{"compound": "In(NH3)4(H2O)2³⁺ (aq)", "system": "octahedral, singlet", "method": "ωB97M-V/SMD//B3LYP-D4 with no outer waters", "lowest Wiberg bond order from In to ammonia": 0.38, "highest Wiberg bond order from In to ammonia": 0.39, "In–OH₂ bond order (Wiberg)": 0.27}